gas-phase dissociative electron attachment e⁻ + YCp3 → YCp2 + Cp⁻ by B2GP-PLYP-D3(BJ)//ωB97X-D3(BJ) (remark: not checked against measurements) -> thermochemical threshold E$_{th}$(0 K) 2.41 eV
Au (gold) (space group Fm$\bar{3}$m), substitutional Zn atom by r2SCAN meta-GGA -> relaxation volume in a 216-site supercell -3.5 Å^3, shortest defect–Au distance 2.87 angstrom, net atomic charge of the Zn defect atom from Bader analysis 0.73 e
β-Ga2O3 (C2/m) with Sb on 1.67% of the Ga sites (6.3×10²⁰ cm⁻³), periodic array of neutral dopants, site beside 6 O, at the undoped r2SCAN lattice, site symmetry m, no spin-orbit coupling by TASK on r²SCAN geometries (remark: not checked against measurements; another form is close in energy, and other methods may prefer it) -> energy shift of the top of the valence band on doping, with the cores of the host atoms lined up -0.010 eV, VBM spectral weight 98 %, Sb-projected weight of the valence-band edge 0.1 %
S impurity at the Σ5 (210)[001] symmetric tilt grain boundary in face-centered cubic Ir, one solute per 0.83 nm² of boundary area by DFT (PBEsol) (remark: only its sign in r2SCAN was checked against measurements; the fracture surfaces are metastable) -> Δ(2γ_int) per solute atom in the Rice-Wang model, solute in the as-cleaved position (negative = embrittling) -2.71 eV
amorphous multicomponent oxide with In, Ga and Zn cations in a mole ratio of 2:2:1, Ga atom (bonded to 5 O at 1.87 to 1.98 Å), pristine, quenched model 8 by r²SCAN with semicore states (remark: such values missed their lab check; a learned potential made the glass) -> ⁷¹Ga NMR quadrupolar coupling parameter C_Q 6.2 MHz
gas-phase reaction Al(CH3CH(CH2)CH3)2F → Al(CH3CH(CH2)CH3)(CH3)F + CH3CHCH2 by transition-state theory on PBE0-D3(BJ) with Lindemann falloff (remark: the same calculation in ωB97M-V missed its lab check on main-group rates) -> log10 of the rate constant in s⁻¹ at 300 °C in 100 Pa of N$_2$ -0.6
polar orthorhombic (Pca21) ZrO2 with Ti on 6.25% of the cation sites, (001) film at +3% biaxial strain, one quasi-random Zr30Ti2O64 cell by r²SCAN+rVV10 -> theoretical density 5.690 g/cc, effective polar-mode frequency 266 cm^-1
TiN(111), with a full layer of O in the places of the next N, and H on one O in three, carrying the product of Mo(CO)6 → Mo(CO)5* + CO, reaction Mo(CO)5* + H2 → Mo(CO)4(H2)* + CO, 0.93 nm² periodic slab model by r²SCAN+rVV10 (remark: not checked against measurements; the precursor's own reaction is doubtful) -> ΔE$_r$ for forming the adsorbed products from the non-interacting reactants 0.76 eV, reaction energy between isolated reactants and isolated products 1.06 eV, energy of desorption of the volatile product 0.30 eV
an O vacancy holding two H in amorphous InGaZnO4 of low density (5.53 g/cm³), mean over sites by HSE06 (relaxed in HSE06) (remark: a learned potential made the glass; not checked against measurements; the RPA puts such levels lower in energy) -> transition level ε(2+/0) measured down from the CBM -0.28 eV, E$_c$ − E(+2/0), both charge states taken after any downhill hop -0.28 eV
single Cu atom on freestanding monolayer 1H-MoSe$_2$ with one Mo and its six coordinating Se atoms removed by r²SCAN+rVV10 (remark: not checked against measurements; the empty opening is metastable; the atom falls into the opening, which then holds it; leaving the opening costs more) -> through-sheet diffusion barrier from where the atom lands 0.00 eV
a-SiCN:H with 39 at.% H (modeled as Si$_{36}$N$_{22}$C$_{28}$H$_{54}$), reaction Si-CH3 + H2S → Si-SH + CH4 of one molecule with one Si-CH3 bond, for a single Si–C bond of 1.87 Å chosen as representative, the attacked Si having 1 H and 3 C nearest neighbours and the leaving C having 3 H and 1 Si, at 105°, 113° and 114° to the bond by r²SCAN+rVV10 (remark: not checked against measurements; the glass is a bond-switching model) -> pre-reaction complex (PRC) formation energy from the free gas molecule and the empty glass host -0.32 eV
ordered Sc$_{0.125}$Al$_{0.875}$N (space group Cm), C substituting for N, ordered alloy, Wyckoff position 4b coordinated by 3 Al and 1 Sc atoms at 1.91 Å on average, in the growth limit that minimizes the defect formation energy, with C and N chemical potentials of 0 and -2.67 eV referenced to the pure elements by r²SCAN with HSE06 band edges (remark: the host itself is unstable; the chemical potentials are unsure; not checked against measurements) -> defect formation energy of the +2 charge state for E$_F$ at the valence band edge 0.31 eV, defect formation energy of the +1 charge state for E$_F$ at the valence band edge 0.95 eV, defect formation energy of the 0 charge state for E$_F$ at the valence band edge 1.89 eV, defect formation energy of the -1 charge state for E$_F$ at the valence band edge 4.49 eV, energy of defect formation with the Fermi level at the gap centre 1.82 eV
amorphous multicomponent oxide with In, Ga and Zn cations in a mole ratio of 2:1:1, O atom (bonded to 1 In and 2 Ga; to 2 In and 2 Ga without the defect; 2.23 Å from the defect) at an O vacancy (charge +2; the missing O was bonded to 2 Ga and 1 Zn; nearest metals Zn at 2.0 Å, Ga at 2.2 Å, Ga at 2.3 Å, Ga at 2.5 Å and Ga at 3.3 Å) by r2SCAN meta-GGA (remark: such values missed their lab check; a learned potential made the glass) -> oxygen-17 quadrupolar coupling C_Q 4.60 MHz, quadrupole asymmetry parameter η 0.43
ZrF$_4$(100) in the β phase, reaction Zr* + F* + CH4(g) → Zr(CH3)* + HF(g) at a top Zr atom (originally bonded to 6 F), in-plane supercell area: 1.54 nm2 by r²SCAN+rVV10 (remark: not checked against measurements) -> energy change on ligand uptake 2.42 eV
polar tetragonal (P4mm) PbTiO$_3$(001) slab between the (001) faces of two short-circuited platinum electrodes, 17 cation planes thick, ending in PbO, fcc Pt strained to fit the film, abrupt single-domain model, with Ca in place of all the outermost cations at its top interface, polarized away from the top interface, at the interface that the polarization points toward by r²SCAN+rVV10 (remark: not checked against measurements) -> number of contacts from film Pb to electrode Pt, normalized by interface area 6.6 per nm², shortest Pb(film)–Pt(electrode) distance 2.67 angstrom, mean interfacial bond length between film Pb and electrode Pt 2.67 angstrom
gas-phase ion-pair formation e⁻ + GeMe(OH)3 → Ge(OH)3⁻ + CH3⁺ + e⁻ by CCSD(T)//ωB97X-D3(BJ) (remark: not checked against measurements) -> thermochemical threshold E$_{th}$(0 K) 10.85 eV